Calculated properties

| Compound | Space group | Case | Method | Remark | Calculated band gap Eg [eV] | experiment |
|---|---|---|---|---|---|---|
| MgAs₄Se₈ | C2/m, No. 12 | - | HSE06+D3(BJ) | - | 0.0 | - |
| BaPb₂Te₃ | P3̄m1, No. 164 | ε_biax = -0.5% in the (0001) plane | DD-r2SCANH | - | 1.9 | - |
| C6H14F2N2O10Sn2 | P-1 | - | rev-vdW-DF2 | - | 2.9 | - |
| Sb₂AsS₂ | C2/m, No. 12 | +2.25% (001) biaxial strain, out-of-plane dimension fixed | r2SCAN+D3(BJ) | - | 0.4 | - |
| BaSc₄O₇ | Pmmn, No. 59 | - | mBJ | - | 5.6 | - |
| gamma′-Ni3Al | Pm-3m | -2% biaxial strain in the (001) plane | GGA-PBEsol | - | 0.0 | unstrained Ni3Al (Cu3Au type, Pm-3m): band gap 0 eV (a metal, no gap) |
| TaPt₃ | Pm3̄m, No. 221 | ε_biax = +2% in the (110) plane | WC | - | 0.0 | - |
| TlAgMnSnI6 | R3 | - | DSH | - | 2.8 | - |
| PbSn₂Mg₂Te₅ | I4mm, No. 107 | [110] axis strained uniaxially by +2% | GGA-PBEsol | - | 0.3 | - |
| AuBiO2 | P63/mmc | - | optB88-vdW | - | 0.5 | - |
| Bi3SbSe2Te4 | Pm | - | r2SCAN50 | - | 2.2 | - |
| ordered SnS₁.₅Se₀.₅ | Fmm2, No. 42 | at p = 12 GPa | rVV10 | - | 0.0 | - |
| Hf₂VCr₂N₅ | R3m, No. 160 | - | mBEEF | - | 0.0 | - |
| NbMoSe₄ | P3̄m1, No. 164 | [112̄0] axis strained uniaxially by -3% | HSE06+D3(BJ) | - | 0.0 | - |
| ordered MoOI₀.₅Cl₃.₅ | P1, No. 1 | ε_biax = +1.5% in the (100) plane | HSE | - | 1.3 | - |
| CsOsBr₆ | R3̄m, No. 166 | - | N12-SX | - | 1.3 | - |
| Hf3VFe8 | R3m | - | PBEsol+DMFT | - | 0.0 | - |
| silver tetrathioarsenate | Pmn2₁, No. 31 | ε_biax = +2% in the (100) plane | M06-2X | - | 4.4 | - |
| KTi₂F₇ | Cmmm, No. 65 | - | HSE | doubtful | 2.1 | - |
| ordered Hf₀.₁₂₅Zr₀.₁₂₅Ti₀.₇₅N | Fmmm, No. 69 | - | HSE | - | 0.0 | - |
| NaAlSe₂ | I4̄2d, No. 122 | - | HSE12 | - | 4.0 | - |
| As4Se2S3 | C2/c | -3.6% uniaxial strain along [100], other dimensions held | revPBE0 | - | 1.9 | - |
| TiRu₃Al₅ | Imm2, No. 44 | at p = 7.5 GPa | r²SCAN | - | 0.0 | - |
| In₂CuVS₄ | Amm2, No. 38 | - | HSE | - | 0.0 | - |
| ordered ZrS₀.₅Se₁.₅ | P1̄, No. 2 | in the Sn₂SSe₃ lattice | vdW-DF2 | - | 0.5 | - |
| Ag₅Sn₄ | I4/mmm, No. 139 | - | vdW-DF-cx | - | 0.0 | - |
| TiZr₂C₂ | Immm, No. 71 | ε_biax = +1% in the (001) plane | r2SCAN+SOC | - | 0.0 | - |
| Hf₂MoGa₂ | P4/mbm, No. 127 | - | GGA-PBEsol | - | 0.0 | - |
| NbPt4Se8Te2 | P3m1 | at 1 GPa | r2SCAN+D3(BJ) | - | 0.0 | - |
| Pb₂HfSnO₆ | P4/mmm, No. 123 | - | HSE | - | 3.7 | - |
| CaAgPb₂ | P4/nmm, No. 129 | - | HSE12 | - | 0.0 | - |
| La₁₂Sn₃Al | P4/mmm, No. 123 | in the La₁₂Zn₃Al lattice | HSE | - | 0.0 | - |